We ran GGA-PBEsol on ordered In$_{0.25}$Ga$_{0.75}$As (Amm2) and found that its formation energy is -0.26 eV/atom.
We ran GGA-PBEsol on MgPbSn$_{4}$Se$_{3}$S$_{3}$ (P2/m) and found that its formation energy is -0.58 eV/atom.
We ran GGA-PBEsol on Ru3TiAl2 (P-3m1) and found that its formation energy is -0.72 eV/atom.
We ran r²SCAN on Er2BiTe (R-3m) (remark: doubtful: the cell isn't fully relaxed) and found that its formation energy is -1.68 eV/atom.
When K$_{2}$AcLaS$_{4}$ (P2/m) is calculated with GGA-PBEsol, the formation energy is -1.92 eV/atom.
We ran GGA-PBEsol on Ba$_{3}$As$_{6}$N$_{8}$O$_{6}$ (P$\bar{3}$) and found that its formation energy is -0.87 eV/atom.
When ordered Pd$_{4}$Te$_{0.5}$S$_{0.5}$ (P$\bar{4}$) is calculated with PET-MAD-S 1.6 (machine-learned potential), the formation energy is -0.20 eV/atom.
We ran r²SCAN on KMgN3O6 (R3) and found that its formation energy is -0.94 eV/atom.
We ran optB88-vdW on ScInSb$_{2}$S$_{6}$ (R3m) (remark: doubtful: it includes the strain energy of another functional's geometry) and found that its formation energy is -0.87 eV/atom.
When Hf$_{4}$Cr (I4/m) is calculated with DFT-LDA (remark: doubtful: it includes the strain energy of another functional's geometry), the formation energy is 0.08 eV/atom.
When Re3N (P-6m2) is calculated with RPA@r2SCAN, the formation energy is -0.05 eV/atom.
When TaS (P6$_{3}$/mmc) is calculated with RPA@r2SCAN, the formation energy is -0.90 eV/atom.
When Ba$_{4}$Tl$_{3}$InBi$_{4}$ (Cm) is calculated with optPBE-vdW, the formation energy is -0.64 eV/atom.
When CuGa$_{3}$As$_{2}$Se$_{2}$ (P$\bar{4}$m2) is calculated with GGA-PBEsol, the formation energy is -0.38 eV/atom.
We ran GGA-PBEsol on InAlB$_{2}$Sb$_{4}$ (Pmm2) and found that its formation energy is 0.35 eV/atom.
We ran MACE-MPA-0 (machine-learned potential) on Ti$_{4}$GaGe (P4/mmm) and found that its formation energy is -0.42 eV/atom.
When YPdAs (Pnma) is calculated with TPSS (remark: doubtful: it includes the strain energy of another functional's geometry), the formation energy is -1.24 eV/atom.
We ran GGA-PBEsol on Mg5 S1 Se1 Te3 (R3m) and found that its formation energy is -0.98 eV/atom.
When Ta2TiCo9 (P-3m1) is calculated with GGA-PBEsol, the formation energy is -0.28 eV/atom.
We ran rSCAN on CsNa$_{2}$I$_{3}$ (P$\bar{3}$m1) and found that its formation energy is -1.63 eV/atom.
When CaCu4Cd (F-43m) is calculated with PBEsol+D3(BJ), the formation energy is -0.14 eV/atom.
We ran PET-OMat-S (machine-learned potential) on LiAgAl$_{2}$Se$_{4}$ (I$\bar{4}$2m) and found that its formation energy is -0.84 eV/atom.
We ran r²SCAN on ordered Ba$_{0.75}$Ca$_{0.25}$Te (Cmmm) and found that its formation energy is -2.04 eV/atom.
When Heusler Co$_{2}$FeSn (Fm$\bar{3}$m) is calculated with GGA-PBEsol, the formation energy is -0.02 eV/atom.